DFT results

(101) surface of α-cristobalite SiO₂ with a single-silanol density of 4.9 nm⁻², C atom (in C7H11NZr; bonded to 3 H and N; one of 2 alike) of the adsorbed product of the step O-Zr(C5H5)(NMe2)2* + H → O-Zr(C5H5)(NMe2)* + HNMe2 (earlier: ZrCp(NMe2)3 binds at O-H and loses NMe2 as HNMe2), surface coverage 0.61 nm⁻² / PBEsol ΔSCF on r2SCAN+rVV10 geometries (remark: not checked against measurements; the product may have lower forms) / ΔBE(C 1s) relative to C bound to 3 H and N in CpZr(NMe2)3 vapor -0.40 eV